Relaxed structures from a DFT study of Sb at the coincidence interface of Mo(110) with Ru(0001)

They can include metastable forms and reference structures, such as a clean host or a free molecule. Learned potentials proposed many of the starting structures, and made any amorphous part.

A periodic cell (Mo89Ru64Sb), relaxed in r2SCAN with the first 31 atoms held:
154
Lattice="-5.4571 -7.7175 0 11.8238 -2.5725 0 -0.0549 -0.0776 21.9907" pbc="T T T"
Ru -0.762 -8.306 18.39
Ru -5.352 -7.652 18.4
Ru 6.519 -7.525 18.443
Ru 1.784 -7.045 18.424
Ru 4.373 -6.079 18.427
Ru -0.421 -5.485 18.424
Ru 6.842 -4.699 18.4
Ru 9.372 -3.754 18.443
Ru 4.514 -3.25 18.439
Ru -0.374 -2.723 18.427
Ru 2.247 -1.646 18.439
Ru 4.053 -8.742 18.524
Ru -2.884 -6.584 18.488
Ru 9.046 -6.485 18.524
Ru 7.026 -2.016 18.488
Ru 2.083 -4.283 18.559
Mo -3.232 -7.916 20.695
Mo 2.267 -7.928 20.73
Mo 4.991 -7.882 20.741
Mo 7.729 -7.918 20.704
Mo -0.415 -7.815 20.73
Mo 1.317 -5.367 20.724
Mo 6.768 -5.431 20.709
Mo -1.415 -5.324 20.73
Mo 4.039 -5.251 20.724
Mo 9.545 -5.314 20.741
Mo 0.518 -2.761 20.724
Mo 5.887 -2.788 20.695
Mo 11.262 -2.821 20.709
Mo 3.181 -2.73 20.727
Mo 8.598 -2.744 20.704
Mo 1.396 -9.12 0.943
Mo 6.847 -9.127 0.948
Mo -2.248 -6.542 0.946
Mo 5.036 -3.969 0.948
Mo 7.753 -3.981 0.948
Mo 1.396 -1.393 0.949
Mo 4.129 -1.389 0.947
Mo 4.12 -9.125 0.954
Mo 5.94 -6.551 0.959
Mo 0.491 -6.538 0.974
Mo 3.21 -6.537 0.962
Mo 8.665 -6.549 0.954
Mo -0.417 -3.969 0.961
Mo 2.31 -3.967 0.961
Mo 10.482 -3.974 0.956
Mo -3.152 -7.833 3.178
Mo -0.421 -7.83 3.171
Mo 2.305 -7.833 3.173
Mo 5.031 -7.834 3.177
Mo 7.758 -7.835 3.174
Mo -1.337 -5.259 3.175
Mo 1.394 -5.256 3.182
Mo 4.127 -5.258 3.177
Mo 6.848 -5.264 3.168
Mo 9.582 -5.264 3.178
Mo 0.486 -2.684 3.167
Mo 3.215 -2.681 3.177
Mo 5.941 -2.686 3.174
Mo 8.666 -2.69 3.173
Mo 11.399 -2.693 3.171
Mo 1.392 -9.117 5.401
Mo 4.124 -9.12 5.39
Mo 6.85 -9.119 5.401
Mo 5.947 -6.554 5.412
Mo -2.24 -6.548 5.385
Mo 0.49 -6.546 5.394
Mo 3.217 -6.542 5.402
Mo 8.668 -6.546 5.395
Mo -0.419 -3.969 5.405
Mo 2.308 -3.97 5.407
Mo 5.035 -3.976 5.398
Mo 7.758 -3.977 5.393
Mo 10.489 -3.978 5.401
Mo 1.392 -1.402 5.401
Mo 4.13 -1.403 5.399
Mo -3.16 -7.867 7.594
Mo -0.412 -7.831 7.597
Mo 2.326 -7.836 7.614
Mo 5.016 -7.831 7.609
Mo 7.775 -7.846 7.624
Mo 1.409 -5.25 7.621
Mo 4.125 -5.257 7.637
Mo 6.841 -5.266 7.62
Mo 9.573 -5.255 7.61
Mo -1.318 -5.233 7.596
Mo 0.487 -2.684 7.635
Mo 3.222 -2.688 7.628
Mo 5.955 -2.704 7.62
Mo 8.664 -2.691 7.62
Mo 11.378 -2.693 7.62
Mo 1.411 -9.16 9.849
Mo 6.752 -9.162 9.833
Mo 0.522 -6.597 9.799
Mo 5.959 -6.648 9.843
Mo 7.734 -3.975 9.845
Mo 4.232 -1.386 9.816
Mo 4.118 -9.081 9.861
Sb -2.323 -6.507 9.871
Mo 3.208 -6.481 9.87
Mo 8.676 -6.436 9.861
Mo 2.295 -3.97 9.891
Mo 5.005 -3.981 9.879
Mo 10.387 -3.984 9.856
Mo -0.356 -3.923 9.869
Mo 1.37 -1.438 9.882
Ru 1.155 -5.595 12.044
Ru 8.627 -2.367 12.026
Ru 0.816 -8.306 12.142
Ru -3.904 -7.839 12.136
Ru 8.071 -7.758 12.071
Ru 3.645 -4.589 12.132
Ru 6.171 -3.363 12.11
Ru 1.276 -2.912 12.149
Ru 5.663 -8.866 12.167
Ru 3.382 -7.347 12.167
Ru -1.284 -6.812 12.191
Ru 5.858 -5.998 12.178
Ru 8.385 -4.999 12.168
Ru -1.232 -4.054 12.163
Ru 3.743 -1.923 12.153
Ru -0.806 -1.289 12.201
Ru -0.732 -8.275 14.23
Ru 6.564 -7.537 14.24
Ru 1.798 -7.068 14.229
Ru -2.945 -6.584 14.25
Ru -0.443 -5.474 14.227
Ru 4.543 -3.271 14.248
Ru 7.045 -2.063 14.241
Ru 6.38 -10.259 14.266
Ru 4.064 -8.74 14.289
Ru 9.042 -6.465 14.288
Ru 4.295 -5.999 14.258
Ru 6.833 -4.794 14.259
Ru 2.051 -4.337 14.27
Ru 9.338 -3.717 14.253
Ru -0.275 -2.771 14.264
Ru 2.218 -1.622 14.259
Ru 5.648 -8.836 16.34
Ru 0.871 -8.36 16.33
Ru -3.829 -7.879 16.308
Ru 8.142 -7.752 16.324
Ru -1.358 -6.783 16.328
Ru 5.912 -6.089 16.341
Ru 1.14 -5.61 16.294
Ru 8.421 -5.013 16.345
Ru 3.626 -4.559 16.338
Ru -1.181 -4.072 16.35
Ru 6.117 -3.336 16.302
Ru 1.308 -2.922 16.34
Ru 8.611 -2.3 16.325
Ru 3.808 -1.843 16.308
Ru -0.899 -1.27 16.346
Ru 3.368 -7.286 16.352

A periodic cell (Mo89Ru64Sb), relaxed in r2SCAN with the first 31 atoms held:
154
Lattice="-5.4571 -7.7175 0 11.8238 -2.5725 0 -0.0549 -0.0776 21.9907" pbc="T T T"
Ru -0.762 -8.306 18.39
Ru -5.352 -7.652 18.4
Ru 6.519 -7.525 18.443
Ru 1.784 -7.045 18.424
Ru 4.373 -6.079 18.427
Ru -0.421 -5.485 18.424
Ru 6.842 -4.699 18.4
Ru 9.372 -3.754 18.443
Ru 4.514 -3.25 18.439
Ru -0.374 -2.723 18.427
Ru 2.247 -1.646 18.439
Ru 4.053 -8.742 18.524
Ru -2.884 -6.584 18.488
Ru 9.046 -6.485 18.524
Ru 7.026 -2.016 18.488
Ru 2.083 -4.283 18.559
Mo -3.232 -7.916 20.695
Mo 2.267 -7.928 20.73
Mo 4.991 -7.882 20.741
Mo 7.729 -7.918 20.704
Mo -0.415 -7.815 20.73
Mo 1.317 -5.367 20.724
Mo 6.768 -5.431 20.709
Mo -1.415 -5.324 20.73
Mo 4.039 -5.251 20.724
Mo 9.545 -5.314 20.741
Mo 0.518 -2.761 20.724
Mo 5.887 -2.788 20.695
Mo 11.262 -2.821 20.709
Mo 3.181 -2.73 20.727
Mo 8.598 -2.744 20.704
Mo 1.395 -9.119 0.945
Mo -2.249 -6.544 0.944
Mo 5.037 -3.969 0.949
Mo 7.75 -3.977 0.945
Mo 1.395 -1.392 0.949
Mo 4.129 -1.389 0.947
Mo 4.118 -9.124 0.953
Mo 6.846 -9.127 0.951
Mo 5.939 -6.551 0.96
Mo 0.489 -6.537 0.977
Mo 3.209 -6.537 0.959
Mo 8.664 -6.549 0.955
Mo -0.415 -3.974 0.957
Mo 2.307 -3.963 0.966
Mo 10.483 -3.978 0.962
Mo -3.152 -7.834 3.178
Mo -0.425 -7.826 3.173
Mo 2.306 -7.833 3.176
Mo 5.027 -7.831 3.176
Mo 7.758 -7.836 3.176
Mo -1.34 -5.255 3.177
Mo 1.397 -5.257 3.181
Mo 4.124 -5.256 3.176
Mo 6.85 -5.264 3.172
Mo 9.58 -5.26 3.167
Mo 0.485 -2.68 3.18
Mo 3.216 -2.68 3.176
Mo 5.937 -2.684 3.176
Mo 8.667 -2.69 3.175
Mo 11.395 -2.688 3.172
Mo 1.392 -9.119 5.393
Mo 4.121 -9.119 5.395
Mo 6.847 -9.122 5.39
Mo -2.243 -6.549 5.402
Mo 0.484 -6.543 5.396
Mo 3.218 -6.545 5.412
Mo 5.934 -6.545 5.398
Mo 8.669 -6.546 5.4
Mo -0.423 -3.971 5.404
Mo 2.306 -3.967 5.403
Mo 5.032 -3.972 5.399
Mo 7.755 -3.974 5.398
Mo 10.483 -3.981 5.402
Mo 1.393 -1.4 5.4
Mo 4.118 -1.393 5.418
Mo -3.16 -7.827 7.634
Mo -0.408 -7.832 7.601
Mo 2.294 -7.824 7.616
Mo 5.027 -7.834 7.61
Mo 7.771 -7.811 7.587
Mo -1.322 -5.252 7.62
Mo 6.845 -5.26 7.621
Mo 9.579 -5.262 7.609
Mo 1.4 -5.248 7.626
Mo 4.113 -5.243 7.627
Mo 0.491 -2.693 7.633
Mo 3.229 -2.685 7.633
Mo 5.942 -2.687 7.636
Mo 8.652 -2.686 7.614
Mo 11.378 -2.714 7.608
Mo 4.058 -9.072 9.827
Mo 0.473 -6.578 9.828
Mo 5.922 -6.568 9.823
Mo -2.194 -6.531 9.838
Mo 7.747 -3.989 9.842
Mo 10.368 -4.026 9.846
Mo 4.178 -1.306 9.843
Mo 1.412 -9.175 9.867
Sb 6.874 -9.178 9.9
Mo 3.219 -6.496 9.858
Mo 8.712 -6.517 9.864
Mo -0.366 -3.951 9.871
Mo 2.305 -3.992 9.891
Mo 5.021 -3.998 9.884
Mo 1.421 -1.503 9.871
Ru 1.152 -5.588 12.039
Ru 8.625 -2.35 12.043
Ru -3.857 -7.886 12.144
Ru 8.123 -7.725 12.093
Ru 3.642 -4.586 12.14
Ru 6.171 -3.359 12.102
Ru 1.28 -2.911 12.146
Ru 3.75 -1.92 12.149
Ru 5.62 -8.851 12.187
Ru 0.818 -8.307 12.151
Ru 3.391 -7.346 12.164
Ru -1.29 -6.82 12.156
Ru 5.853 -6.007 12.192
Ru 8.385 -5.001 12.163
Ru -1.235 -4.078 12.166
Ru -0.816 -1.313 12.184
Ru -0.727 -8.27 14.239
Ru 6.556 -7.539 14.248
Ru 1.8 -7.066 14.23
Ru -2.931 -6.592 14.248
Ru -0.442 -5.484 14.234
Ru 9.337 -3.719 14.248
Ru 7.044 -2.064 14.247
Ru 2.214 -1.62 14.249
Ru 4.069 -8.741 14.283
Ru -5.44 -7.692 14.255
Ru 9.039 -6.475 14.275
Ru 4.294 -5.993 14.266
Ru 6.83 -4.791 14.259
Ru 2.049 -4.333 14.274
Ru 4.546 -3.271 14.253
Ru -0.272 -2.771 14.259
Ru 5.648 -8.84 16.344
Ru 0.873 -8.359 16.333
Ru -3.829 -7.882 16.307
Ru 8.139 -7.754 16.322
Ru -1.358 -6.784 16.329
Ru 5.915 -6.09 16.338
Ru 1.145 -5.611 16.297
Ru 8.424 -5.017 16.341
Ru 3.625 -4.558 16.343
Ru 6.118 -3.336 16.305
Ru 1.306 -2.92 16.339
Ru 8.614 -2.301 16.323
Ru 3.807 -1.843 16.309
Ru -0.899 -1.27 16.334
Ru 3.367 -7.289 16.35
Ru -1.18 -4.074 16.351

A slab (Mo89Ru64Sb), relaxed in r2SCAN with the first 31 atoms held:
154
Lattice="-5.4571 -7.7175 0 11.8238 -2.5725 0 0 0 32.57" pbc="T T F"
Ru -0.761 -8.306 12.695
Ru -5.352 -7.652 12.705
Ru 6.519 -7.525 12.748
Ru 1.785 -7.045 12.729
Ru 4.373 -6.079 12.733
Ru -0.421 -5.485 12.729
Ru 6.843 -4.699 12.705
Ru 9.372 -3.754 12.748
Ru 4.515 -3.25 12.744
Ru -0.373 -2.723 12.733
Ru 2.247 -1.647 12.744
Ru 4.053 -8.742 12.829
Ru -2.884 -6.584 12.793
Ru 9.047 -6.485 12.829
Ru 7.027 -2.016 12.793
Ru 2.083 -4.283 12.865
Mo -3.232 -7.916 15
Mo 2.268 -7.928 15.035
Mo 4.991 -7.882 15.046
Mo 7.729 -7.918 15.009
Mo -0.414 -7.815 15.035
Mo 1.317 -5.367 15.029
Mo 6.769 -5.432 15.014
Mo -1.415 -5.324 15.035
Mo 4.04 -5.251 15.029
Mo 9.545 -5.314 15.046
Mo 0.519 -2.761 15.029
Mo 5.887 -2.788 15
Mo 11.263 -2.821 15.014
Mo 3.182 -2.73 15.032
Mo 8.598 -2.745 15.009
Ru 5.664 -8.872 6.511
Ru 0.884 -8.382 6.51
Ru -3.887 -7.896 6.504
Ru 8.158 -7.74 6.501
Ru 3.388 -7.263 6.51
Ru -1.378 -6.783 6.51
Ru 5.893 -6.131 6.517
Ru 1.12 -5.648 6.506
Ru 8.393 -5.01 6.512
Ru 3.622 -4.539 6.5
Ru -1.157 -4.05 6.51
Ru 10.896 -3.881 6.517
Ru 6.126 -3.402 6.503
Ru 1.333 -2.922 6.5
Ru 8.627 -2.282 6.502
Ru 3.842 -1.798 6.5
Ru 4.069 -8.708 8.544
Ru -0.704 -8.227 8.518
Ru 6.582 -7.569 8.536
Ru 1.803 -7.083 8.524
Ru -2.962 -6.595 8.53
Ru 4.302 -5.974 8.529
Ru -0.46 -5.483 8.524
Ru 6.816 -4.827 8.519
Ru 2.04 -4.348 8.531
Ru -2.747 -3.888 8.544
Ru 9.313 -3.712 8.536
Ru 4.531 -3.247 8.519
Ru -0.248 -2.757 8.528
Ru 7.045 -2.096 8.53
Ru 2.247 -1.633 8.518
Ru -0.004 -0.005 8.519
Ru 5.652 -8.852 10.637
Ru 0.877 -8.367 10.634
Ru -3.838 -7.896 10.604
Ru 8.15 -7.75 10.628
Ru 3.375 -7.274 10.642
Ru -1.364 -6.782 10.634
Ru 5.911 -6.1 10.632
Ru 1.142 -5.616 10.607
Ru 8.412 -5.016 10.637
Ru 3.627 -4.551 10.639
Ru -1.166 -4.063 10.642
Ru 6.111 -3.355 10.604
Ru 1.318 -2.92 10.638
Ru 8.619 -2.291 10.629
Ru 3.819 -1.828 10.597
Ru -0.904 -1.282 10.631
Mo 6.792 -9.202 17.249
Mo -2.3 -6.624 17.238
Mo 7.7 -4.057 17.245
Mo 4.983 -4.046 17.25
Mo 1.34 -1.47 17.247
Mo 4.073 -1.465 17.247
Mo 6.798 -1.48 17.244
Mo 4.067 -9.201 17.253
Mo 0.432 -6.616 17.277
Mo 3.157 -6.616 17.259
Mo 5.883 -6.624 17.251
Mo 8.609 -6.627 17.258
Mo 10.43 -4.052 17.26
Mo -0.474 -4.048 17.258
Mo 2.251 -4.043 17.262
Mo -3.214 -7.905 19.48
Mo -0.479 -7.905 19.467
Mo 2.252 -7.913 19.471
Mo 4.981 -7.911 19.479
Mo 7.705 -7.912 19.459
Mo -1.399 -5.33 19.478
Mo 1.339 -5.335 19.477
Mo 4.069 -5.333 19.47
Mo 6.798 -5.343 19.474
Mo 9.525 -5.333 19.48
Mo 0.432 -2.761 19.474
Mo 3.159 -2.758 19.471
Mo 5.888 -2.765 19.472
Mo 8.611 -2.766 19.472
Mo 11.339 -2.769 19.474
Mo 4.068 -9.195 21.701
Mo 6.795 -9.197 21.715
Mo -2.305 -6.621 21.701
Mo 0.428 -6.62 21.694
Mo 3.159 -6.624 21.698
Mo 5.892 -6.625 21.701
Mo 8.614 -6.619 21.715
Mo -0.48 -4.05 21.704
Mo 4.98 -4.051 21.693
Mo 10.434 -4.051 21.697
Mo 2.243 -4.045 21.707
Mo 7.708 -4.048 21.705
Mo 1.336 -1.476 21.703
Mo 4.065 -1.477 21.698
Mo 6.799 -1.482 21.704
Mo -3.197 -7.918 23.948
Mo -0.476 -7.912 23.936
Mo 2.241 -7.903 23.93
Mo 4.965 -7.902 23.947
Mo -1.379 -5.344 23.946
Mo 1.346 -5.34 23.932
Mo 4.062 -5.334 23.937
Mo 6.784 -5.325 23.948
Mo 9.522 -5.346 23.942
Mo 0.411 -2.752 23.949
Mo 3.17 -2.77 23.932
Mo 5.875 -2.757 23.934
Mo 8.632 -2.776 23.947
Mo 11.346 -2.752 23.943
Mo 7.705 -7.908 23.966
Mo 4.018 -9.122 26.046
Mo -0.431 -4.122 26.047
Mo 7.623 -4.017 26.046
Mo 1.422 -1.512 26.046
Mo 6.799 -9.178 26.075
Mo -2.289 -6.635 26.062
Mo 0.423 -6.641 26.079
Mo 3.164 -6.603 26.077
Mo 5.876 -6.609 26.063
Mo 8.611 -6.639 26.076
Mo 2.26 -4.055 26.073
Mo 4.956 -4.06 26.086
Mo 4.088 -1.468 26.086
Mo 6.782 -1.475 26.071
Sb 10.434 -4.05 26.554

A slab (Mo90Ru64Sb), relaxed in r2SCAN with the first 31 atoms held:
155
Lattice="-5.4571 -7.7175 0 11.8238 -2.5725 0 0 0 32.57" pbc="T T F"
Ru -0.761 -8.306 12.695
Ru -5.352 -7.652 12.705
Ru 6.519 -7.525 12.748
Ru 1.785 -7.045 12.729
Ru 4.373 -6.079 12.733
Ru -0.421 -5.485 12.729
Ru 6.843 -4.699 12.705
Ru 9.372 -3.754 12.748
Ru 4.515 -3.25 12.744
Ru -0.373 -2.723 12.733
Ru 2.247 -1.647 12.744
Ru 4.053 -8.742 12.829
Ru -2.884 -6.584 12.793
Ru 9.047 -6.485 12.829
Ru 7.027 -2.016 12.793
Ru 2.083 -4.283 12.865
Mo -3.232 -7.916 15
Mo 2.268 -7.928 15.035
Mo 4.991 -7.882 15.046
Mo 7.729 -7.918 15.009
Mo -0.414 -7.815 15.035
Mo 1.317 -5.367 15.029
Mo 6.769 -5.432 15.014
Mo -1.415 -5.324 15.035
Mo 4.04 -5.251 15.029
Mo 9.545 -5.314 15.046
Mo 0.519 -2.761 15.029
Mo 5.887 -2.788 15
Mo 11.263 -2.821 15.014
Mo 3.182 -2.73 15.032
Mo 8.598 -2.745 15.009
Ru 5.663 -8.871 6.512
Ru 0.883 -8.381 6.51
Ru -3.888 -7.895 6.505
Ru 8.157 -7.739 6.502
Ru 3.387 -7.261 6.511
Ru -1.379 -6.781 6.51
Ru 5.892 -6.13 6.518
Ru 1.119 -5.646 6.507
Ru 8.392 -5.008 6.513
Ru 3.622 -4.538 6.501
Ru -1.158 -4.048 6.511
Ru 10.896 -3.879 6.518
Ru 6.125 -3.401 6.504
Ru 1.332 -2.92 6.501
Ru 8.626 -2.28 6.502
Ru 3.841 -1.797 6.502
Ru 4.069 -8.707 8.544
Ru -0.704 -8.226 8.518
Ru 6.581 -7.568 8.537
Ru 1.802 -7.082 8.524
Ru -2.963 -6.594 8.53
Ru 4.302 -5.973 8.53
Ru -0.46 -5.482 8.524
Ru 6.815 -4.825 8.52
Ru 2.04 -4.347 8.531
Ru -2.748 -3.887 8.544
Ru 9.312 -3.71 8.536
Ru 4.53 -3.245 8.519
Ru -0.248 -2.755 8.529
Ru 11.819 -2.576 8.52
Ru 7.045 -2.095 8.53
Ru 2.246 -1.631 8.519
Ru 5.651 -8.851 10.637
Ru 0.876 -8.367 10.634
Ru -3.838 -7.895 10.605
Ru 8.15 -7.749 10.629
Ru 3.374 -7.273 10.642
Ru -1.365 -6.781 10.634
Ru 5.91 -6.1 10.632
Ru 1.142 -5.615 10.608
Ru 8.411 -5.014 10.637
Ru 3.626 -4.55 10.639
Ru -1.166 -4.063 10.642
Ru 6.11 -3.354 10.604
Ru 1.317 -2.919 10.639
Ru 8.619 -2.291 10.629
Ru 3.819 -1.828 10.597
Ru -0.905 -1.28 10.632
Mo 6.792 -9.203 17.245
Mo -2.303 -6.62 17.243
Mo 7.7 -4.057 17.244
Mo 4.981 -4.046 17.248
Mo 1.341 -1.47 17.247
Mo 4.075 -1.466 17.245
Mo 6.797 -1.479 17.243
Mo 4.066 -9.201 17.253
Mo 0.433 -6.617 17.275
Mo 3.155 -6.614 17.258
Mo 5.888 -6.627 17.256
Mo 8.611 -6.626 17.254
Mo 10.431 -4.052 17.254
Mo -0.472 -4.048 17.258
Mo 2.252 -4.043 17.261
Mo -3.207 -7.906 19.472
Mo -0.477 -7.904 19.47
Mo 2.251 -7.911 19.473
Mo 4.975 -7.906 19.471
Mo 7.706 -7.911 19.473
Mo -1.394 -5.334 19.473
Mo 1.337 -5.338 19.482
Mo 4.07 -5.334 19.468
Mo 6.795 -5.341 19.468
Mo 9.523 -5.336 19.476
Mo 0.43 -2.764 19.47
Mo 3.159 -2.758 19.473
Mo 5.889 -2.764 19.472
Mo 8.61 -2.765 19.468
Mo 11.342 -2.768 19.468
Mo 1.337 -9.194 21.7
Mo 4.065 -9.193 21.701
Mo 6.789 -9.187 21.696
Mo -2.296 -6.624 21.703
Mo 0.428 -6.622 21.707
Mo 3.158 -6.623 21.706
Mo 5.886 -6.622 21.701
Mo 8.614 -6.622 21.708
Mo -0.483 -4.051 21.708
Mo 2.255 -4.056 21.696
Mo 4.982 -4.052 21.7
Mo 7.706 -4.05 21.703
Mo 10.426 -4.048 21.694
Mo 1.337 -1.475 21.704
Mo 4.075 -1.481 21.698
Mo -3.218 -7.919 23.908
Mo 2.236 -7.901 23.949
Mo 4.974 -7.907 23.946
Mo 4.069 -5.34 23.946
Mo 6.808 -5.344 23.95
Mo 0.437 -2.753 23.909
Mo 3.166 -2.77 23.937
Mo 5.891 -2.767 23.944
Mo 8.61 -2.76 23.942
Mo 11.335 -2.757 23.939
Mo -0.485 -7.911 23.954
Mo 7.706 -7.915 23.953
Mo -1.39 -5.336 23.952
Mo 1.337 -5.329 23.956
Mo 9.526 -5.337 23.955
Mo 1.34 -1.479 26.019
Mo 1.33 -9.184 26.072
Mo 4.059 -9.185 26.063
Mo 6.787 -9.188 26.068
Mo -2.343 -6.69 26.076
Mo 3.142 -6.617 26.069
Mo 5.902 -6.629 26.07
Mo 2.255 -4.059 26.071
Mo 4.985 -4.059 26.061
Mo 7.715 -4.063 26.072
Mo -0.439 -3.982 26.077
Mo 10.422 -4.044 26.067
Mo 4.078 -1.483 26.067
Mo 0.428 -6.626 26.153
Mo 8.618 -6.617 26.152
Sb -1.39 -5.339 28.218

A slab (Mo90Ru64Sb), relaxed in r2SCAN with the first 31 atoms held:
155
Lattice="-5.4571 -7.7175 0 11.8238 -2.5725 0 0 0 32.57" pbc="T T F"
Ru -0.761 -8.306 12.695
Ru -5.352 -7.652 12.705
Ru 6.519 -7.525 12.748
Ru 1.785 -7.045 12.729
Ru 4.373 -6.079 12.733
Ru -0.421 -5.485 12.729
Ru 6.843 -4.699 12.705
Ru 9.372 -3.754 12.748
Ru 4.515 -3.25 12.744
Ru -0.373 -2.723 12.733
Ru 2.247 -1.647 12.744
Ru 4.053 -8.742 12.829
Ru -2.884 -6.584 12.793
Ru 9.047 -6.485 12.829
Ru 7.027 -2.016 12.793
Ru 2.083 -4.283 12.865
Mo -3.232 -7.916 15
Mo 2.268 -7.928 15.035
Mo 4.991 -7.882 15.046
Mo 7.729 -7.918 15.009
Mo -0.414 -7.815 15.035
Mo 1.317 -5.367 15.029
Mo 6.769 -5.432 15.014
Mo -1.415 -5.324 15.035
Mo 4.04 -5.251 15.029
Mo 9.545 -5.314 15.046
Mo 0.519 -2.761 15.029
Mo 5.887 -2.788 15
Mo 11.263 -2.821 15.014
Mo 3.182 -2.73 15.032
Mo 8.598 -2.745 15.009
Sb 11.814 -2.577 4.462
Ru 5.611 -8.778 6.482
Ru 0.886 -8.385 6.511
Ru -3.772 -7.915 6.469
Ru 8.169 -7.72 6.504
Ru 3.407 -7.265 6.51
Ru -1.383 -6.799 6.509
Ru 5.88 -6.142 6.516
Ru 1.111 -5.635 6.503
Ru 8.392 -5.003 6.51
Ru 3.617 -4.538 6.501
Ru -1.148 -4.046 6.508
Ru 10.837 -3.962 6.484
Ru 6.141 -3.404 6.501
Ru 1.347 -2.945 6.503
Ru 8.595 -2.276 6.507
Ru 3.835 -1.781 6.501
Ru -0.697 -8.228 8.521
Ru 6.586 -7.565 8.538
Ru 1.801 -7.079 8.52
Ru -2.96 -6.588 8.534
Ru 4.298 -5.969 8.532
Ru -0.458 -5.485 8.526
Ru 6.812 -4.825 8.521
Ru 2.043 -4.356 8.531
Ru -2.742 -3.881 8.544
Ru 9.308 -3.709 8.54
Ru 4.536 -3.247 8.516
Ru -0.243 -2.76 8.534
Ru 7.034 -2.096 8.533
Ru 2.25 -1.64 8.528
Ru -0.006 -0.009 8.509
Ru 4.059 -8.703 8.556
Ru 5.657 -8.857 10.63
Ru 0.875 -8.366 10.637
Ru -3.845 -7.894 10.598
Ru 8.149 -7.748 10.634
Ru 3.373 -7.27 10.642
Ru -1.365 -6.782 10.632
Ru 5.91 -6.1 10.629
Ru 1.144 -5.617 10.61
Ru 8.412 -5.017 10.636
Ru 3.626 -4.549 10.64
Ru -1.168 -4.062 10.642
Ru 6.108 -3.355 10.607
Ru 1.315 -2.922 10.648
Ru 8.617 -2.293 10.637
Ru 3.822 -1.828 10.596
Ru -0.902 -1.277 10.63
Mo 6.792 -9.204 17.246
Mo -2.303 -6.62 17.243
Mo 7.699 -4.057 17.245
Mo 4.982 -4.046 17.247
Mo 1.341 -1.471 17.248
Mo 4.075 -1.465 17.246
Mo 6.798 -1.479 17.243
Mo 4.066 -9.201 17.253
Mo 0.434 -6.617 17.275
Mo 3.156 -6.615 17.258
Mo 5.886 -6.627 17.255
Mo 8.611 -6.625 17.254
Mo 10.431 -4.053 17.256
Mo -0.472 -4.048 17.258
Mo 2.252 -4.042 17.262
Mo -3.209 -7.909 19.474
Mo -0.478 -7.905 19.468
Mo 2.252 -7.912 19.474
Mo 4.977 -7.908 19.474
Mo 7.705 -7.912 19.471
Mo -1.394 -5.333 19.473
Mo 1.339 -5.336 19.479
Mo 4.069 -5.333 19.471
Mo 6.794 -5.34 19.468
Mo 9.525 -5.335 19.474
Mo 0.432 -2.761 19.472
Mo 3.162 -2.759 19.472
Mo 5.887 -2.764 19.474
Mo 8.612 -2.765 19.47
Mo 11.34 -2.767 19.468
Mo 4.069 -9.195 21.702
Mo 6.796 -9.194 21.703
Mo -2.298 -6.624 21.7
Mo 0.43 -6.622 21.702
Mo 3.159 -6.622 21.705
Mo 5.886 -6.622 21.701
Mo 8.614 -6.621 21.703
Mo 10.435 -4.051 21.701
Mo -0.48 -4.05 21.705
Mo 2.249 -4.049 21.703
Mo 4.98 -4.05 21.701
Mo 7.707 -4.05 21.703
Mo 1.338 -1.475 21.701
Mo 4.068 -1.478 21.705
Mo 6.794 -1.478 21.7
Mo -3.209 -7.908 23.945
Mo -0.48 -7.91 23.945
Mo 2.249 -7.909 23.945
Mo 4.977 -7.91 23.945
Mo 7.706 -7.908 23.943
Mo -1.39 -5.336 23.945
Mo 1.34 -5.334 23.946
Mo 4.068 -5.336 23.946
Mo 6.797 -5.336 23.946
Mo 9.524 -5.337 23.945
Mo 0.43 -2.764 23.946
Mo 3.158 -2.764 23.943
Mo 5.888 -2.763 23.946
Mo 8.615 -2.763 23.944
Mo 11.344 -2.763 23.946
Mo 1.34 -9.195 26.067
Mo 4.069 -9.194 26.069
Mo 6.795 -9.194 26.068
Mo -2.299 -6.622 26.067
Mo 0.43 -6.622 26.069
Mo 3.158 -6.622 26.066
Mo 5.888 -6.623 26.068
Mo 8.616 -6.621 26.069
Mo 2.247 -4.051 26.07
Mo 7.707 -4.051 26.067
Mo -0.48 -4.049 26.067
Mo 4.976 -4.049 26.067
Mo 10.433 -4.049 26.068
Mo 1.34 -1.478 26.067
Mo 4.068 -1.477 26.067
